rev-vdW-DF2 run on CH2C(OH)CHCO* → CH2C(O)CHCO* + H* on Rh(111) finished: d_TS(O-H), breaking bond = 1.41 angstrom, absolute value of the transition-state imaginary frequency, frozen slab = 941 cm-1, q_Bader(ads) at the TS = -0.62 e, ΔE_ZPE‡ for the forward reaction = -0.20 eV
rev-vdW-DF2 run on OH* → H* + O* on Ni/Si-terminated NiSi(111) finished: d_TS(O-H), breaking bond = 1.27 angstrom, absolute value of the transition-state imaginary frequency, frozen slab = 1314 cm-1, q_Bader(ads) at the TS = -1.25 e, ΔE_ZPE‡ for the forward reaction = -0.16 eV
rev-vdW-DF2 run on CH3C(C)OH* → CH3C(C)O* + H* on Ir(111) finished: d_TS(O-H), breaking bond = 1.36 angstrom, absolute value of the transition-state imaginary frequency, frozen slab = 1053 cm-1, q_Bader(ads) at the TS = -0.12 e, ΔE_ZPE‡ for the forward reaction = -0.17 eV
rev-vdW-DF2 run on surface reaction of acac ligands with adsorbed HCOOH to adsorbed Hacac and HCOO on Mo(110), Hacac: acetylacetone (enol), acac: acetylacetonate finished: d_TS(O-H), breaking bond = 1.44 angstrom, O–H distance in the transition state, forming bond = 1.11 angstrom, absolute value of the transition-state imaginary frequency, frozen slab = 669 cm-1, q_Bader(ads) at the TS = -2.65 e, ΔE_ZPE‡ for the forward reaction = -0.12 eV